Simulation summary

With transition-state theory on HSE06-D3(BJ)//r2SCAN+rVV10, we obtain for the reaction O-W(NtBu)2(NMe2)* + H2 → O-WH(NtBu)2* + HNMe2 (co-reactant's ligand exchange; following O-H* + W(NtBu)2(NMe2)2 → O-W(NtBu)2(NMe2)* + HNMe2; the grafted W is bonded to one O of the surface) on α-cristobalite SiO2(101) with 4.9 single silanols per nm² (1.63 nm² cell) (remark: r2SCAN+rVV10 missed its lab check on barriers) a lg(r/s⁻¹) per vacant site for reaction from the gas phase at 100 °C and 1 Torr of -14.5, a lg(r/s⁻¹) per vacant site for reaction from the gas phase at 200 °C and 1 Torr of -10.7, a lg(r/s⁻¹) per vacant site for reaction from the gas phase at 300 °C and 1 Torr of -8.2 and a lg(r/s⁻¹) per vacant site for reaction from the gas phase at 400 °C and 1 Torr of -6.5.

With transition-state theory on RPBE//r2SCAN+rVV10, we obtain for the reaction H2S(g) → SH* + H* (dissociative adsorption; SH goes to the Ga atom and H to the As atom) at two bonded surface atoms (bare Ga and bare As) on clean (111)A surface of GaAs with 2×2 reconstruction (1.66 nm² cell) (remark: r2SCAN+rVV10 missed its lab check on barriers) a log rate (base 10, s⁻¹ per free site) with the gas at 1 Torr as the initial state, at 400 °C of -2.9, a log rate (base 10, s⁻¹ per free site) with the gas at 1 Torr as the initial state, at 550 °C of -1.9 and a log rate (base 10, s⁻¹ per free site) with the gas at 1 Torr as the initial state, at 700 °C of -1.2.

Calculations on the etch step Br2(g) → Br (on a further Ge) + Br (on a further Ge), with the surface's Ge-Ge and Ge-Ge parted, and Ge-H formed (the first reaction of Br2 near the Ge-Ge back bond of (*Ge)GeBr3) on (111)-oriented germanium in which every top surface atom carries one H atom (1.25 nm² cell) with transition-state theory on rev-vdW-DF2//r2SCAN+rVV10 (remark: r2SCAN+rVV10 missed its lab check on barriers; a lower path may exist; another bond may react more easily) yield a log10 of the rate of passage through the TS in s⁻¹ per free site from the gas-phase reactant at 1 Torr and 25 °C of -1.0, a log10 of the rate of passage through the TS in s⁻¹ per free site from the gas-phase reactant at 1 Torr and 250 °C of 0.2, a log10 of the rate of passage through the TS in s⁻¹ per free site from the gas-phase reactant at 1 Torr and 600 °C of 0.9, a log10 of the rate constant in s⁻¹ for reaction from the adsorbed state at 25 °C of 2.0, a log10 of the rate constant in s⁻¹ for reaction from the adsorbed state at 250 °C of 6.3 and a log10 of the rate constant in s⁻¹ for reaction from the adsorbed state at 600 °C of 8.6.

Calculations on the reaction O-H* + GeI4 → O-GeI3* + HI (first ligand exchange) on hydroxylated monoclinic HfO2(-111), with 2.3 terminal OH and 2.3 bridging OH per nm² (1.31 nm² cell) with transition-state theory on rev-vdW-DF2//r2SCAN+rVV10 (remark: r2SCAN+rVV10 missed its lab check on barriers; the products lie above the transition state; the saddle may be that of another motion) yield a lg(r/s⁻¹) per vacant site for reaction from the gas phase at 200 °C and 1 Torr of 3.9, a lg(r/s⁻¹) per vacant site for reaction from the gas phase at 300 °C and 1 Torr of 3.1 and a lg(r/s⁻¹) per vacant site for reaction from the gas phase at 400 °C and 1 Torr of 2.5.